Calculated properties

1. a-SiO2 terminated by OH at an areal density of 4.1 nm⁻², band of the O-H stretch of hydrogen-bonded OH bonded to Si (mixed with the C-H stretch of CH3 bonded to N; the 3rd highest in wavenumber of 3 such; one mode per cell) at the reacting site before the step O-H* + O-SiMe2(NMe2)* → (O)2SiMe2* + HNMe2 (earlier: SiMe2(NMe2)2 binds at O-H and loses NMe2 as HNMe2), slab model with a cell area of 1.5 nm²: r2SCAN+rVV10 (remark: one small patch, and a learned potential made the glass) mean length of the bonds involved in the stretch 1.000 Å, k_∥ (Cartesian, interatomic, along the bond) 32.5 eV/Å², weight of the assigned motion in the band 74 %, d(H···N) 1.74 Å
2. low-density non-crystalline InGaZnO4 (mass density 5.53 g/cm³), O vacancy holding one H (charge 0; as H on metal; the missing O was bonded to 3 In and 1 Ga; nearest metals Ga at 1.9 Å, In at 2.3 Å, In at 2.5 Å, In at 2.8 Å and In at 2.9 Å): LAK on r2SCAN geometries (remark: not checked against measurements; a learned potential made the glass; this form is never the stable one in HSE06) In, Ga and H hyperfine-induced ESR width (SD of the full spectrum about its centre) 586.9 mT, standard deviation of the complete electron paramagnetic resonance line shape from hyperfine coupling to all indium, gallium and hydrogen nuclei but the single largest contributor 4.4 mT, normalized participation ratio of the spin density (~170-atom cell) 0.027